Bi6NaY [P4/mmm] by RPBE => calculated band gap 0.0 eV